Calculated properties

With PBEsol, we obtain for Mg$_5$Ag$_6$Al in Immm (with the lattice vectors of Mg$_5$Ag$_6$In) a density of electronic states g(E) within roughly 0.4 eV on either side of the Fermi level of 0.273 states/eV per atom, a Voigt–Reuss–Hill shear modulus of 27.85 GPa, a Young's modulus (Voigt–Reuss–Hill average) of 73.31 GPa, a Poisson's ratio (Voigt–Reuss–Hill average) of 0.316, a polycrystalline longitudinal sound velocity of 4.101 km s⁻¹ and a polycrystalline shear wave velocity of 2.126 km s⁻¹. With rVV10, we obtain for VSn3S7Se in P3m1 (-3% biaxial strain in the (0001) plane, other dimensions held) a density of electronic states g(E) within roughly 0.4 eV on either side of the Fermi level of 0.285 states/eV per atom, a spin polarization near the Fermi level of 67.46 %, a largest local spin magnetic moment μ$_{spin}$ of 1.100 μ_B, an E$_{strained}$ − E$_{unstrained}$ of 18.59 meV atom⁻¹ and an avg. in-plane stress (+ = tension) of -4.778 GPa. With SCAN+rVV10, we obtain for ZrTiTa$_{12}$W$_2$ in Fm$\bar{3}$ a density of electronic states g(E) within roughly 0.4 eV on either side of the Fermi level of 0.979 states/eV per atom. Calculations on ScNi$_3$Ga$_2$ in P6$_3$/mmc (-3% [0001] uniaxial strain, lateral dimensions fixed) with r²SCAN yield a density of electronic states g(E) within roughly 0.4 eV on either side of the Fermi level of 0.455 states/eV per atom, an E$_{strained}$ − E$_{unstrained}$ of 8.164 meV atom⁻¹ and a stress along the uniaxial loading direction (positive for tension) of -6.872 GPa. Calculations on ZrWN$_2$ in P$\bar{6}$ (-2% (0001) biaxial strain) with PBEsol yield a density of electronic states g(E) within roughly 0.4 eV on either side of the Fermi level of 0.169 states/eV per atom, an E$_{strained}$ − E$_{unstrained}$ of 18.55 meV atom⁻¹ and an avg. in-plane stress (+ = tension) of -12.78 GPa. Calculations on Mo$_2$AuSe$_4$ in Fd$\bar{3}$m (with the lattice vectors of Cr$_2$AuSe$_4$) with PBEsol yield a density of electronic states g(E) within roughly 0.4 eV on either side of the Fermi level of 0.914 states/eV per atom, a spin polarization near the Fermi level of 27.51 %, a C$_{11}$ of 64.37 GPa, a C$_{12}$ of 129.7 GPa, a C$_{44}$ of -70.60 GPa and a largest local spin magnetic moment μ$_{spin}$ of 0.748 μ_B. With r²SCAN, we obtain for MnPd$_2$Al$_4$ in R$\bar{3}$m ((0001)-layered antiferromagnetic order) a density of electronic states g(E) within roughly 0.4 eV on either side of the Fermi level of 0.405 states/eV per atom and a largest local spin magnetic moment μ$_{spin}$ of 3.305 μ_B. Calculations on MnSnGe in I4mm (spins parallel) with PBEsol yield a density of electronic states g(E) within roughly 0.4 eV on either side of the Fermi level of 0.578 states/eV per atom, a spin polarization near the Fermi level of -6.79 % and a largest local spin magnetic moment μ$_{spin}$ of 2.507 μ_B. With r²SCAN+SOC, we obtain for Cu2ZnGaTe4 in Ama2 a density of electronic states g(E) within roughly 0.4 eV on either side of the Fermi level of 0.319 states/eV per atom. Calculations on MnRh$_2$In$_4$ in P4/mmm with PBEsol yield a density of electronic states g(E) within roughly 0.4 eV on either side of the Fermi level of 0.524 states/eV per atom, a Voigt–Reuss–Hill shear modulus of 42.81 GPa, a Young's modulus (Voigt–Reuss–Hill average) of 114.9 GPa, a C$_{11}$ of 199.9 GPa, a C$_{12}$ of 50.93 GPa and a C$_{13}$ of 107.7 GPa. With LDA, we obtain for Pt$_3$MoSe$_6$Te$_2$ in Pmm2 (with the lattice vectors of W$_3$MoSe$_6$Te$_2$) a density of electronic states g(E) within roughly 0.4 eV on either side of the Fermi level of 0.562 states/eV per atom. Calculations on LaCu7O12 in Im-3 with r²SCAN yield a density of electronic states g(E) within roughly 0.4 eV on either side of the Fermi level of 0.386 states/eV per atom.